With r2SCAN meta-GGA, we obtain for the (001) surface plane of Fe3Ni3B2 (iron nickel boride) (P21) a surface energy per unit area of 2.6 J m⁻².
With r2SCAN meta-GGA, we obtain for the (010) surface plane of Cu2ZnSiTeS3 (Cm) a surface energy per unit area of 0.5 J m⁻².
With r2SCAN meta-GGA, we obtain for Ta2Mo4C3N3 (Imm2) a V/N of 10 Å³/atom.
With r2SCAN meta-GGA, we obtain for Cu3GaS4 (copper gallium sulfide) (P-43m) a width of the transparency window above the lowest plasmon of 0.39 eV, a hyperbolic bandwidth of 0.00 eV, a C* of 19, a L* colour parameter of 29, a red–green coordinate a* of 17 and a color coordinate b* of -9.